Simulation summary

[r²SCAN+rVV10] perovskite SrHfO3:Al,F (1 Al_Hf + 1 F_O per 8 f.u.), lowest-energy configuration found, zero stress, space group P1, pseudocubic axes with a ≤ b ≤ c (remark: not checked against measurements; includes local shifts around the defects): mean Hf polar displacement along the a axis = 0.000 Å, average Hf polar off-centering along b = 0.004 Å, average polar displacement of Hf along c = 0.027 Å, ionic polarization calculated from formal charges = 2.0 μC cm⁻²
[r²SCAN+rVV10] Ruddlesden-Popper Ca3Hf2O7, (001) film at -2% biaxial strain, space group Cmc21, the ideal Ruddlesden-Popper cell's axes a ≤ b (remark: not checked against measurements): mean Hf polar displacement along the a axis = 0.026 Å, average Hf polar off-centering along b = 0.026 Å, average polar displacement of Hf along c = 0.000 Å, ionic polarization calculated from formal charges = 10.9 μC cm⁻²